DFT results

According to DFT (r2SCAN), Y3Pt2AgIn3 [P-62m] has a real part of the dielectric function at 633 nm of 1.0 and an imaginary part of the dielectric function at 633 nm of 22.
At the DFT (r2SCAN) level, ZrIrAl [Pnma] shows a real part of the dielectric function at 633 nm of 0.77 and an imaginary part of the dielectric function at 633 nm of 19.
According to DFT (r2SCAN), BaMg3Al2 [C2/m] has a real part of the dielectric function at 633 nm of -3.4 and an imaginary part of the dielectric function at 633 nm of 23.
At the DFT (r2SCAN) level, V6Mo5Ru [Immm] shows a real part of the dielectric function at 633 nm of -1.3 and an imaginary part of the dielectric function at 633 nm of 31.